We ran r2SCAN on Na₃Mn₂NiAs₃ (P4/nmm) and found that its net spin moment is 0.00 μB/atom.

When Ca₂PbCl₆ (P6̄2m) is calculated with a fit to the RPA's screening (on r²SCAN's bands), the screening wave vector is 1.30 Å⁻¹.

We ran r²SCAN+U+rVV10 on AgPdMoCl₆ (P2₁2₁2) and found that its calculated smallest direct band-gap energy Eg,dir is 0.68 eV.

We ran PBE on ScBeSi₃ (Cmmm) and found that its net spin moment is 0.00 μB/atom.

We ran r²SCAN+rVV10 on K₂W₃Mo₃Te₆ (P2₁/m) and found that its ρ is 7.54 g/cm^3, its energy relative to the most stable decomposition products is -2 meV/atom and its cohesive energy of the solid is 4.77 eV/atom.

We ran PBE on YAlSi (Cmcm) and found that its ΔEf is -0.64 eV/atom.

When LaNi₆P₂ (Cmcm) is calculated with r2SCAN, the ρ is 7.49 g/cm^3, the energy relative to the most stable decomposition products is 105 meV/atom, the cohesive energy of the solid is 4.83 eV/atom and the density of states at the Fermi energy is 0.67 per eV per atom.

When YCoB₂ (Pnma) (no spin) is calculated with r2SCAN, the incompressibility is 170 GPa.

We ran PBE on ZrBeB₆ (Fm3̄m) and found that its ρ is 2.01 g/cm^3, its energy relative to the most stable decomposition products is 2432 meV/atom, its cohesive energy of the solid is 3.88 eV/atom and its density of states at the Fermi energy is 0.53 per eV per atom.

We ran r2SCAN on KZnAs (P63/mmc) and found that its calculated band gap Eg is 0.84 eV.

When ZrMoBe₄ (F4̄3m) is calculated with r2SCAN, the net spin moment is 0.23 μB/atom.

We ran HSE06 on Li₄ZrO₄ (Cmcm) and found that its calculated band gap Eg is 6.10 eV.

When LiCuSe (P4/nmm) is calculated with HSE06, the calculated smallest direct band-gap energy Eg,dir is 2.02 eV.

When Th5As6Br2 (C2) is calculated with r²SCAN+rVV10, the ΔEf is -1.45 eV/atom.

When Sr₂MnTcO₆ (Fm3̄m) is calculated with r2SCAN, the ρ is 6.05 g/cm^3, the cohesive energy of the solid is 5.52 eV/atom and the density of states at the Fermi energy is 0.161 per eV per atom.

When TmCuAs₂ (P4/nmm) is calculated with r2SCAN (remark: 4f moments left out), the net spin moment is 0.00 μB/atom.

We ran r2SCAN on LiMgB (P6₃/mmc) and found that its ΔEf is -0.12 eV/atom.

When Cs₂TlScF₆ (R3) is calculated with r2SCAN, the cell volume per atom is 21.4 A^3/atom.

We ran r²SCAN+U on FeNbI₆ (P1̄) (remark: the magnetic order is undecided) and found that its highest magnetic moment on any atom is 3.61 Bohr magnetons, its saturation magnetisation μ_0M_s is 0.12 T, its modulus of the electron spin polarization P(EF) is 100 % and its magnetic energy difference ΔE = E_other − EFM (lowest-energy other order) is 2 meV per magnetic atom.

When Th(SO₄)₂ (I4̄m2) is calculated with r²SCAN+rVV10, the ΔEf is -2.26 eV/atom. In the lab, Th(SO4)2 (phase not stated) shows a formation enthalpy of -2542.6 kJ/mol (298 K).

When RbNaBe₂F₆ (I4/mmm) is calculated with r2SCAN, the net spin moment is 0.00 μB/atom.

When NaNiRuO₄ (Pm) is calculated with r²SCAN+U, the net spin moment is 0.01 μB/atom.

When beta-tridymite-type BeF2 (P63/mmc) is calculated with PBE, the calculated smallest direct band-gap energy Eg,dir is 7.73 eV.

When Ti₂TcGa (Fm3̄m) is calculated with r2SCAN, the incompressibility is 174 GPa.

When MgCoAl₅ (P4/mmm) is calculated with r2SCAN, the ρ is 3.25 g/cm^3, the energy relative to the most stable decomposition products is 55 meV/atom, the cohesive energy of the solid is 3.66 eV/atom and the density of states at the Fermi energy is 0.35 per eV per atom.

When ScNb3O6 (P63/mcm) is calculated with r2SCAN, the cell volume per atom is 11.9 A^3/atom.

We ran r2SCAN on Sr₂AgZn₂P₃ (P6₃mc) and found that its net spin moment is 0.00 μB/atom.

When ZnSe·2H₂O (Pmn2₁) is calculated with r²SCAN+D4, the net spin moment is 0.00 μB/atom.

When Rb₂FeTiO₄ (C2) is calculated with r²SCAN+U, the cell volume per atom is 25.7 A^3/atom.

We ran r2SCAN on KSeH (P2₁/m) and found that its r2SCAN-calculated ε_inf is 3.03.

When La₂MgMoO₆ (P1̄) is calculated with r²SCAN+U, the cell volume per atom is 12.7 A^3/atom.

We ran r2SCAN on GdScSb (P4/nmm) and found that its ρ is 6.83 g/cm^3, its energy relative to the most stable decomposition products is -42 meV/atom, its cohesive energy of the solid is 4.52 eV/atom and its density of states at the Fermi energy is 0.51 per eV per atom.